Crystal & Symmetry & System & Functional & Distance of the gold atom from its nominal lattice position [Å] \\
\hline
indium gallium zinc oxide (ZnInGaO$_{4}$) & R3m & Au incorporated on the In sublattice (Au$_{\mathrm{In}}$), ordered model, charge q = 0 & r²SCAN & 0.02 \\